Computed values

When Ca$_{3}$Pd$_{6}$Al$_{2}$ (space group No. 229) is calculated with r²SCAN, the bulk modulus B is 87 GPa.